DFT results

monoclinic Zn2GeSi2O8 [C2/m, #12]
functional: RS-DDH
calculated widest band gap in the vicinity of the Fermi level: 5.943 eV
calculated highest occupied to lowest unoccupied eigenvalue gap: 5.943 eV

trigonal Al3GaN3As [P3m1, #156], neutral N vacancy defect (next to 1 Al and 3 Ga), 32-atom cell
functional: DFT-PBEsol
DOS near EF (about ±0.4 eV): 0.167 states/eV per atom

Sc4InS2 [Cmcm], neutral S vacancy, 28-atom cell, from the pure elements
functional: DFT-HSE06
remark: doubtful: it includes the strain energy of another functional's geometry
ΔEf: 4.66 eV

orthorhombic Al2Ga3B3P8 [P222, #16], neutral P vacancy defect (next to 1 B), 32-atom cell, from the pure elements
functional: r2SCAN+D3(BJ)
ΔEf: 3.09 eV